DFT results

r2SCAN run on orthorhombic Si5Ta4V2 (space group Ibam, No. 72) finished: perceptual lightness L* = 75, colour parameter a* = 2, CIE b* = 0.00, CIE 1976 a,b chroma = 2
r2SCAN run on tetragonal Pd2Pt4SiY2 (space group I4/mmm, No. 139) finished: ε2^inter(3 eV) = 10, ε2^inter(5 eV) = 7.6
r2SCAN run on tetragonal ordered Ba0.5Ca0.5TiN2 (space group P4mm, No. 99) finished: electron effective mass m* = 0.33 m_0
r²SCAN+rVV10 run on monoclinic Ag2Br6MgRb2 (space group C2/m, No. 12) finished: average Bader volume per Rb atom = 29.6 Å³, average Bader volume per Ag atom = 23.1 Å³, average Bader volume per Mg atom = 6.0 Å³, average Bader volume per Br atom = 38.4 Å³
r2SCAN run on rhombohedral Au8CaSn3 (space group R3m, No. 160) finished: real part of the dielectric constant at a wavelength of 633 nm = -8.6, ε″(633 nm) = 23
r2SCAN run on tetragonal B2PRh5Sc2 (space group P4/mbm, No. 127) finished: absorption cross section per unit volume of a small sphere in water from 400 to 700 nm = 12 μm²/μm³, absorption cross section per unit volume of a small sphere in water from 700 to 1350 nm = 5.0 μm²/μm³
r2SCAN run on orthorhombic GePt8Ti2 (space group Immm, No. 71) finished: average volume per atom = 15.5 Å^3/atom
r2SCAN run on orthorhombic AuSZr3 (space group Cmcm, No. 63) finished: ε2^inter(3 eV) = 11, ε2^inter(5 eV) = 7.6